DFT results

## pyrochlore La₂Ir₂O₇
r²SCANh results
mean atomic volume: 13.1 A^3/atom

## BeGaAlGeN₄ in I-4
DFT (r2SCAN) results
K_0: 205 GPa